{"formula": "LaCuOS", "sg": "P4/nmm", "case": "+1% biaxial strain in the (110) plane", "xc": "DFT (PBE)", "strain normal to the (110) plane [%]": -0.782}